Calculated properties

We ran HSE06 on tetragonal LaAu₂Zn₂ (I4/mmm, no. 139) (uniaxial strain ε = +0.5% along [001]) and found that its volume per atom is 21.2 Å^3/atom.